crystal; space group; case; method; remark; magnetic moment [μB/atom]
AlBi2FeO6; R3, rhombohedral; +6.75% shear strain between [1-100] and [0001]; PBEsol; -; 0.50
NiAs-type chromium antimonide; P63/mmc, hexagonal; -1% uniaxial strain along [11-20]; PBE; -; 1.42
Se2Te2VZr; Pm, monoclinic; +2.25% shear strain between [010] and [001]; LDA; -; 0.21
KIn2CrF10; Pmma; -; PBE+U; -; 0.00
Mn2NiO3; P-3m1, trigonal; -; PBE; -; 1.59
Mo2O12Sr4V; P-1, triclinic; -; PBE+U; -; 0.05
Ni2O3Pb; Cmmm, orthorhombic; at 6 GPa; WC; -; 0.11
CuO4Sn2Zn; P4/nmm, tetragonal; -; LDA; -; 0.00
chromium monosulfide; P63/mmc, hexagonal; -; PBEsol; not the ground state; 1.17
Mn2NiS4; Fd-3m, cubic; -; PBE; -; 0.72
MoS6TaZr; -; two-dimensional structure; PBEsol; -; 0.00
Li2O3V; Cc, monoclinic; spins alternating (100) planes; PBE+U; -; 0.00
CoIr2; P-3m1, trigonal; +3% biaxial strain in the (0001) plane; PBEsol; -; 0.57
FeVS2Se2; P-6m2; -; PBE+D3(BJ); -; 0.36
CuF8Na4Pd; P-1, triclinic; +2.4% biaxial strain in the (001) plane; r2SCAN; -; 0.07
ThFe2; Fd-3m; on the lattice of ThOs2; r2SCAN; -; 1.42
CoFePdRu; Pmmm, orthorhombic; -; PBE; -; 1.05
AuMnS2; R-3m, rhombohedral; -; PBEsol; -; 0.00
CoFe2Pt; Pmmm, orthorhombic; -; PBE; -; 1.82
CoMo3Ru6; P3m1, trigonal; -2.25% biaxial strain in the (0001) plane; PBEsol; -; 0.13
NbO4Ti; Imm2, orthorhombic; -; PBE; -; 0.11
Sr2In3MnO8; P21; -; r2SCAN; -; 0.29
FeMnPt; Cm, monoclinic; -; PBE; -; 0.00
Fe4Si3Sn; R3, rhombohedral; -; PBEsol; -; 0.50